DFT results

| Compound | Symmetry | Case | Theory | Remark | Result |
|---|---|---|---|---|---|
| Mo<sub>3</sub>N<sub>2</sub> | R-3c, no. 167 | - | HSE03 | - | computed band gap 0.00 eV |
| TiNb2Ru6Al3 | I4/mmm | - | HSE03 | - | mean density of states in a window of roughly ±0.4 eV centred on E<sub>F</sub> 0.396 states/eV per atom |
| 1T-TiS2 | P-3m1 | - | rVV10 | - | mean density of states in a window of roughly ±0.4 eV centred on E<sub>F</sub> 0.244 states/eV per atom |
| As1 Li1 O4 Rb2 | P2₁ | barium incorporated on the rubidium sublattice (BaRb) (7-fold site), 1 of 8 replaced | DFT (r2SCAN) | - | net μ<sub>spin</sub> per cell 1 Bohr magnetons; largest local spin magnetic moment μ<sub>spin</sub> 0.247 Bohr magnetons |
| In<sub>4</sub>RbI<sub>5</sub> | - | film with its surfaces parallel to the (100) planes, about 11 Å thick ({310} on the underlying cubic axes), with Li for the outermost In | HSEsol | - | E<sub>vac</sub> − E<sub>VBM</sub> 5.04 eV |
| AlBiO4 | Cmmm | neutral Al vacancy, 24-atom cell, from the pure elements | DFT (r2SCAN) | - | defect formation energy 13.76 eV |
| Co<sub>8</sub>Mn<sub>3</sub>Si<sub>5</sub> | Pm-3m, no. 221 | Re<sub>Mn</sub> center, 1 in 6 | r²SCAN+rVV10 | doubtful: it includes the strain energy of another functional's geometry | substitutional energy 1.92 eV |
| CuRh<sub>2</sub>W | - | film with its surfaces parallel to the (100) planes, about 8 Å thick ({110} on the underlying tetragonal axes) | DFT (LDA) | - | computed band gap 0.00 eV |
| Sc<sub>2</sub>SbSe | Pmmn, no. 59 | (0 0 1)-oriented surface, 13.8 Å film | DFT (r2SCAN) | - | ⟨d<sub>NN</sub>⟩ 2.796 angstrom; separation of the film's two opposite outermost atomic planes 12.89 angstrom; shortest interatomic distance 2.711 angstrom |
| CoRhMnSi | F-43m, no. 216 | Ni<sub>Co</sub> center, 1 in 8 | DFT (PBEsol) | - | mean density of states in a window of roughly ±0.4 eV centred on E<sub>F</sub> 0.450 states/eV per atom; near-E<sub>F</sub> spin polarization 20.06 %; net μ<sub>spin</sub> per cell 38.96 Bohr magnetons; largest local spin magnetic moment μ<sub>spin</sub> 3.320 Bohr magnetons |
| GaPt<sub>6</sub>Ba<sub>2</sub>As | R-3m, no. 166 | neutral Ba<sub>i</sub> center, 30-atom cell | MS1 | - | mean density of states in a window of roughly ±0.4 eV centred on E<sub>F</sub> 0.339 states/eV per atom |
| CuTiB | Cmcm, no. 63 | (0 0 1)-oriented surface, 6.0 Å film | DFT (LDA) | - | mean density of states in a window of roughly ±0.2 eV centred on E<sub>F</sub> 0.680 states/eV per atom |